Calculated properties

With HSE06//r2SCAN+rVV10, we obtain for the reaction O(surface) + 2 HCl(g) → 2 Cl(surface) + H2O(g) on initially bare Cu2O(111), after replacing 0.8 O per nm² by 2 Cl each (simulation cell with a 1.24 nm² cross-section parallel to the surface) (remark: not checked against measurements; a rebuilt layer, which a real surface needn't reach) a mean reaction energy (from zero up to this coverage) of -2.41 eV. Calculations on the reaction N(surface) + 3/2 F2(g) → 3 F(surface) + 1/2 N2(g) on initially bare ZrN(100), after replacing 2.4 N per nm² by 3 F each (simulation cell with a 0.84 nm² cross-section parallel to the surface) with r2SCAN+rVV10 (remark: not checked against measurements) yield a mean reaction energy (from zero up to this coverage) of -12.16 eV. With r²SCAN, we obtain for InAlP2 (P-4m2) with Cd on 12.5% of the In sites (1.4×10²¹ cm⁻³) (ordered alloy, periodic array of neutral dopants, at the undoped r2SCAN lattice, no spin-orbit coupling) (remark: not checked against measurements) a dopant scattering potential for holes (rms matrix element times cell volume, between states 0.78 Å⁻¹ apart and 0.21 eV from the band edge) of 77 eV Å³. With PBEsol on r2SCAN geometries, we obtain for vacancy-mediated migration of Fe in Nb4N3 (I4/mmm) (Nb-substitutional, in a pair with V_Nb, rich limits at Δμi = 0 or zero vacancy formation energy, whichever is reached first, without other compounds) (remark: the same calculation in r2SCAN missed its lab check; diffusion in real samples may be far faster) an activation energy of diffusion with equilibrium vacancies (Nb-rich) of 5.35 eV and an activation energy of diffusion with equilibrium vacancies (N-rich) of 3.32 eV. Calculations on an ordered monolayer of the carboxylic acid C3H6O2 (R-COOH → RCOO* + ½ H2, R = ethyl) on pristine Ag(111) (areal density 5.56 nm⁻², 2-molecule supercell) with optB88-vdW on rev-vdW-DF2 geometries (remark: this kind of calculation missed its lab check; such changes were mostly too negative; noisy by about 0.05 eV) yield a change in work function on coating of -0.20 eV. With HSE06, we obtain for one F atom replacing one O atom in amorphous In-Ga-Zn oxide (In:Ga:Zn atomic ratio 1:3:6) (Fermi level at the conduction band edge, reference states ½F2 and ½O2, oxygen site with original nearest neighbors Ga (1.93 Å) and Zn (1.96, 1.99, 2.05 Å)) (remark: a learned potential made the glass; not checked against measurements; one site in one model; includes a lasting rearrangement of the glass) a formation energy (charge +1) of -0.96 eV. Calculations on an O atom (of a hydroxyl; neighbours Zn at 2.05 Å (which has 4 O), In at 2.12 Å (5 O); H at 0.967 Å; 0.97 Å from the defect) at interstitial H (charge +1; as a hydroxyl; nearest metals In at 2.5 Å, Zn at 2.6 Å, Zn at 2.8 Å, Ga at 2.9 Å and Zn at 3.2 Å) in low-density a-InGaZnO4 (ρ = 5.53 g/cm³) (1 eV broadening, energies calibrated against the measured ZnO peak) with LAK with a full core hole on r2SCAN geometries (remark: not checked against measurements; a learned potential made the glass) yield a peak cross-section of the O K-edge absorption (1st of 4 peaks) of 1.36 Mb, a peak cross-section of the O K-edge absorption (2nd of 4 peaks) of 0.70 Mb, a peak cross-section of the O K-edge absorption (3rd of 4 peaks) of 0.65 Mb and a peak cross-section of the O K-edge absorption (4th of 4 peaks) of 0.40 Mb. With harmonic transition-state theory on optB88-vdW//rev-vdW-DF2, we obtain for the surface reaction CH3CHCHC_ads → CH3CCHC_ads + H_ads on RuAl(110), Al/Ru termination (remark: the same calculation in rev-vdW-DF2 missed its lab check on barriers) a log10 of the forward rate constant in s⁻¹ (200 °C) of 5.9, a log10 of the forward rate constant in s⁻¹ (300 °C) of 7.0, a log10 of the forward rate constant in s⁻¹ (400 °C) of 7.8 and a log10 of the backward rate constant in s⁻¹ (300 °C, per site at unit coverages) of 7.3. With r²SCAN, we obtain for B diffusion along the Σ9 (114)[1-10] symmetric tilt grain boundary in bcc W (remark: this method missed its lab check) an energy of the substitutional B above the most stable state of B there of 2.17 eV and an energy of the interstitial B above the most stable state of B there of 0.00 eV. With HSE06 ΔSCF on r2SCAN+rVV10 geometries, we obtain for a Hf atom (in C7H12HfNO; bonded to O, N and 5 C, and to 3 O of the surface) of the adsorbed product of the step O-Hf(C5H5)(NMe2)2* + H2O → O-Hf(C5H5)(NMe2)(OH)* + HNMe2 (earlier: HfCp(NMe2)3 binds at O-H and loses NMe2 as HNMe2) on hydroxyl-terminated hexagonal La2O3(0001) with a surface OH density of 10.0 nm⁻² (surface concentration Γ = 0.83 nm⁻²) (remark: its lab check passed, but had no case like this; one of several forms of this termination; the surface is metastable, as it has a lower form; its calibration, in a metal, may not carry over; the product may have lower forms; a little less sure, as it converged slowly; less sure for a transition metal in a compound) a core-level Hf 4f7/2 binding energy (from the vacuum level of the adsorbate-free surface, calibrated to one measured line) of 19.71 eV. Calculations on Nb on Zr's site next to interstitial F in monoclinic ZrO2 (P21/c) (charge -1, spin 1/2, about C1 symmetry, nucleus: Zr with 7 O at 2.05 to 2.30 Å, 3.38 Å from the atom with the most spin) with HSE06 (remark: not checked against measurements) yield a quadrupole coupling eQVzz/h of ⁹¹Zr of -34.2 MHz and a field-gradient asymmetry η of 0.79. With r²SCAN, we obtain for an In atom (bonded to 6 O; 3.91 Å from the defect) at an O vacancy (charge 0; the missing O was bonded to 2 In and 2 Ga; nearest metals Ga at 1.7 Å, In at 1.9 Å, Ga at 2.6 Å, In at 2.7 Å and Ga at 3.6 Å) in amorphous In-Ga-Zn-O (In:Ga:Zn = 2:3:1) (remark: not checked against measurements; a learned potential made the glass; with the core hole its sign may differ) an initial-state In 1s binding-energy shift (relative to its element's mean in the defect-free film) of -0.10 eV and an initial-state In 1s binding-energy shift (relative to the same atom without the defect) of -0.02 eV.